- methylated amorphous SiO2 (a model of SiOCH), with 2.8 Si-CH3 and 1.4 OH per nm², carrying the product of O-H* + CoCp(CO)2 → O-Co(CO)2* + CpH, reaction Co(CO)2* + H2 → Co(CO)(H2)* + CO (with the co-reactant's H-H bond parted), 1.45 nm² cell: r²SCAN+rVV10 (remark: one patch of a glass that a learned potential made; the saddle covers only an earlier part of the step; the slab may have a lower form) transition-state Bader charge of the reacting Co atom 0.82 e, transition-state Bader charge of the reacting C atom 1.08 e
- bare Co(0001) slab, reaction Mo(NtBu)2(NMe2)2 → Mo(NtBu)(NMe2)2* + NtBu* (Mo(NtBu)2(NMe2)2 = bis(tert-butylimido)bis(dimethylamido)molybdenum), 1.47 nm² supercell: r²SCAN+rVV10 transition-state Bader charge of the reacting Co atom 0.26 e, transition-state Bader charge of the reacting Mo atom 1.64 e, transition-state Bader charge of the reacting N atom -1.18 e